DFT results

| Compound | Space group | Case | experiment | Theory | Result |
|---|---|---|---|---|---|
| tin difluoride (001) | P41212 | 6.3 Å film | - | HSE06@PBE | EA 2.43 eV |
| Na2MgSiO4 | Pc | point defect Mg_i[0], 32-atom cell | - | DFT (PBE) | maximum displacement of a host atom from its unrelaxed position 1.605 Å |
| rock salt lanthanum monoarsenide | Fm-3m | - | formation enthalpy = -73 kcal/mol (NaCl structure) | DFT (PBE) | formation energy per atom -1.57 eV per atom |
| SnGe3 | P3m1 | neutral Ge vacancy (next to 1 Ge and 3 Sn), 36-atom cell | - | DFT (LDA) | D(E) averaged from about 0.4 eV below to about 0.4 eV above E_F 0.204 states/eV per atom |